Crystal  Symmetry  Theory  Calculated onset above band gap [eV]  Onset of direct absorption at 10 per μm [eV]  Direct absorption at 589 nm [per μm]  Efficiency of an ideal solar cell 0.5 μm thick by direct absorption [%]
HgI₂Cl  No. 1  r2SCAN+rVV10 shifted to the HSE06 gap  0.12  3.10  0.00  6.7
calcium lanthanum sulfide (CaLa₂S₄)  No. 62  r2SCAN+rVV10 shifted to the HSE06 gap  0.50  3.69  0.00  3.1
Pb₃Te₂At₂  No. 12  r2SCAN shifted to the HSE06 gap with spin–orbit coupling  0.07  1.36  60  19.6
Ca₄TcN₅  No. 79  r2SCAN shifted to the HSE06 gap  0.12  2.15  5.4  19.7
Eu₂H₂IBr  No. 99  r2SCAN+rVV10 shifted to the HSE06 gap  0.06  2.99  0.00  10.6
C₁₁H₈ClN₅O₇  No. 2  r2SCAN+rVV10 shifted to the HSE06 gap  0.44  2.99  0.00  7.1
PaNpO₆  No. 139  r2SCAN shifted to the HSE06 gap  1.18  4.17  0.00  0.3
Cs₂LiInAs₂  No. 72  r2SCAN+rVV10 shifted to the HSE06 gap  0.30  2.49  2.7  20.0